MoPAs [Cmc21] / PET-OMAD-S (machine-learned potential) (remark: without LO-TO splitting) / top optical phonon: 419 cm⁻¹
potassium tungsten silver iodide (K2WAgI6) [Fm-3m] / PET-MAD-S 1.6 (machine-learned potential) (remark: without LO-TO splitting) / top optical phonon: 160 cm⁻¹
Mg2HgS2Se [Cm], on the lattice of Cd2HgS2Se / MACE-MPA-0 (machine-learned potential) (remark: without LO-TO splitting) / top optical phonon: 275 cm⁻¹
Ru-Ni-Al compound RuNiAl2 [Fm-3m] / DFT (PBE) (remark: without LO-TO splitting) / top optical phonon: 334 cm⁻¹